First-principles data

formula; symmetry; case; method; remark; CBM effective mass [mₑ]
MgGa2SiO6; R3; -; r²SCAN; -; 0.34
CsTaCl₆ (cesium hexachlorotantalate(V)); C2/m, No. 12; -; mBEEF; doubtful; 2.00
Li2GeSe3; Cc; -; TASK; -; 1.37
Ti₄Ru₆Bi₂SbAs; Cm, No. 8; -; GGA-PBEsol; doubtful: the gap is so narrow that the bands may be inverted; 0.66
Ta3N5; Cmcm; +0.5% biaxial strain in the (100) plane; r²SCAN; -; 0.45
C₆Al₂Cl₁₀N₂S₄; P1̄, No. 2; -; r2SCAN+D3(BJ); doubtful; 2.12
Mg₂AlSbN₄; Pmn2₁, No. 31; -; r²SCAN; -; 0.25
BaSrHfS4; Cmmm; +1% biaxial strain in the (001) plane, other dimensions held; GGA-PBEsol; doubtful; 0.23